Computed values

Compound  Case  Theory  Remark  ε(+1/0) − E_VBM, 4H-SiC [eV]  ε(0/-1) − E_VBM, 4H-SiC [eV]
a C vacancy with added 3 H near the interface of nitrided SiO2 on the polar faces of 4H-SiC  3.8 Å into the 4H-SiC from interface 1, the Si face, (0001), of 4H-SiC against nitrided SiO2  TASK  one site in one model; the same calculation in HSE06 missed its lab check  1.89  2.28